DFT results

We ran r²SCAN on a neutral missing Ni atom (site 1 of 3) in Ba6Ni5O15 in R32 (26 atoms/cell) and found that its mean outward displacement of first-shell atoms from the defect site is 0.203 Å and its largest host-atom relaxation distance is 0.254 Å.
When a neutral missing P atom (site 2 of 3) in Al7As3P3Sb in Imm2 (28 atoms/cell) is calculated with r²SCAN, the mean outward displacement of first-shell atoms from the defect site is -0.201 Å and the largest host-atom relaxation distance is 0.292 Å.
We ran r2SCAN+D3(BJ) on a neutral Pt vacancy (next to 6 Te) in PtSeTe in P-3m1 (36-atom cell) and found that its mean outward displacement of first-shell atoms from the defect site is -0.026 Å and its largest host-atom relaxation distance is 0.090 Å.
When a neutral missing Pd atom (next to 12 Pd) in FePd7 in Fm-3m (32 atoms/cell) is calculated with r²SCAN, the mean outward displacement of first-shell atoms from the defect site is -0.044 Å and the largest host-atom relaxation distance is 0.044 Å.
We ran r²SCAN on a neutral missing O atom in OSc3 in P6_3/mcm (24 atoms/cell) and found that its mean outward displacement of first-shell atoms from the defect site is 0.059 Å and its largest host-atom relaxation distance is 0.060 Å.
When a neutral missing Pb atom (site 2 of 3) in Pb3SeSn2Te4 in Cm (30 atoms/cell) is calculated with r²SCAN, the mean outward displacement of first-shell atoms from the defect site is 0.096 Å and the largest host-atom relaxation distance is 0.183 Å.
We ran r²SCAN on a neutral missing Y atom (next to 2 Se and 4 Si) in SeSiY2 in P4/mmm (32 atoms/cell) and found that its mean outward displacement of first-shell atoms from the defect site is -0.018 Å and its largest host-atom relaxation distance is 0.035 Å.
We ran r²SCAN on a neutral Pt-on-Sc antisite defect in Al3Pt4Sc in R-3m (32 atoms/cell) and found that its mean outward displacement of first-shell atoms from the defect site is -0.041 Å and its largest host-atom relaxation distance is 0.124 Å.
We ran r²SCAN on a neutral Zr-on-Zn antisite defect in AgSnZnZr in Pmmm (32 atoms/cell) and found that its mean outward displacement of first-shell atoms from the defect site is 0.055 Å and its largest host-atom relaxation distance is 0.105 Å.
We ran r²SCAN on a neutral V-on-Mg antisite (site 1 of 3) in Mg6VFeO8 in P4/mmm (32-atom cell) and found that its mean outward displacement of first-shell atoms from the defect site is 0.045 Å and its largest host-atom relaxation distance is 0.049 Å.
We ran r²SCAN on a neutral missing Mo atom (next to 8 Mo) in Mo3Nb2Ti in Cmm2 (24 atoms/cell) and found that its mean outward displacement of first-shell atoms from the defect site is -0.028 Å and its largest host-atom relaxation distance is 0.106 Å.
When a neutral Cu-on-Ag antisite defect (site 2 of 3) in Ag6Cu in I4/mmm (35 atoms/cell) is calculated with r²SCAN, the mean outward displacement of first-shell atoms from the defect site is -0.047 Å and the largest host-atom relaxation distance is 0.051 Å.
When a neutral P-on-Al antisite defect (site 1 of 6) in Al3NP2 in P3m1 (48 atoms/cell) is calculated with r²SCAN, the mean outward displacement of first-shell atoms from the defect site is 0.060 Å and the largest host-atom relaxation distance is 0.215 Å.
We ran r²SCAN on a neutral Mg-on-Al antisite defect (site 1 of 2) in Al3Hf12Mg in P4/mmm (32 atoms/cell) and found that its mean outward displacement of first-shell atoms from the defect site is 0.030 Å and its largest host-atom relaxation distance is 0.046 Å.
We ran r²SCAN on a neutral missing Al atom (12-fold site) in Al5Ca2Ga2 in P4/mmm (36 atoms/cell) and found that its mean outward displacement of first-shell atoms from the defect site is 0.000 Å and its largest host-atom relaxation distance is 0.148 Å.
When a neutral missing Hf atom (site 2 of 2) in Hf2Se8VZr in P2/m (24 atoms/cell) is calculated with r2SCAN+D3(BJ), the mean outward displacement of first-shell atoms from the defect site is -0.249 Å and the largest host-atom relaxation distance is 0.677 Å.
When a neutral Cr-on-Nb antisite in Nb2Cr3Si in P63/mmc (36-atom cell) is calculated with r²SCAN, the mean outward displacement of first-shell atoms from the defect site is -0.024 Å and the largest host-atom relaxation distance is 0.053 Å.
We ran r²SCAN on a neutral Ta-on-Fe antisite defect in FeTa3 in Pm-3n (32 atoms/cell) and found that its mean outward displacement of first-shell atoms from the defect site is 0.050 Å and its largest host-atom relaxation distance is 0.050 Å.
We ran r²SCAN on a neutral missing Ta atom in Si2Ta2W in P4/mbm (30 atoms/cell) and found that its mean outward displacement of first-shell atoms from the defect site is -0.169 Å and its largest host-atom relaxation distance is 0.240 Å.
We ran r²SCAN on a neutral Al vacancy (next to 6 Al, 3 Cu and 3 Pt) in Pt2Cu3Al2 in R3m (28-atom cell) and found that its mean outward displacement of first-shell atoms from the defect site is -0.001 Å and its largest host-atom relaxation distance is 0.061 Å.
When a neutral Se-on-S antisite defect in Pb7S6Se in R-3 (28 atoms/cell) is calculated with HSE, the mean outward displacement of first-shell atoms from the defect site is 0.052 Å and the largest host-atom relaxation distance is 0.091 Å.
When a neutral P-on-Ru antisite in CoRuP2 in P21/m (32-atom cell) is calculated with r²SCAN (remark: doubtful: the result may have an error that comes from the set-up or the analysis), the mean outward displacement of first-shell atoms from the defect site is 0.018 Å.
When a neutral La-on-Te antisite defect in Ba2La2NiO12Te2 in R-3 (38 atoms/cell) is calculated with r²SCAN, the mean outward displacement of first-shell atoms from the defect site is 0.309 Å and the largest host-atom relaxation distance is 0.358 Å.
We ran r2SCAN+D3(BJ) on a neutral missing Hf atom (site 1 of 5) in HfSeTe in P1 (30 atoms/cell) (remark: doubtful: the cell, or its vacuum, may be too small for this result) and found that its mean outward displacement of first-shell atoms from the defect site is 0.079 Å and its largest host-atom relaxation distance is 0.693 Å.